First-principles data

alpha-quartz silicon dioxide / PBE / a-axis lattice constant 5.029 angstrom / c 5.518 angstrom / ρ 2.476 g/cm3 / avg. NN distance rNN 1.625 angstrom / shortest interatomic distance 1.625 angstrom [experimental value: a = 4.9, c = 5.39 Å (quartz), density 2.65 g/cm³ (β-quartz (low-temperature form, trigonal), 293 K)]
In2Ga4As5Sb in P3m1, Si incorporated on the As sublattice (site 3 of 5), Si doping level: 6.67% / r2SCAN / a-axis lattice constant 4.136 angstrom / c 20.64 angstrom / ⟨dNN⟩ (dopant site, 4-fold coordination) 2.414 angstrom / relative variation of the volume per atom -0.784 %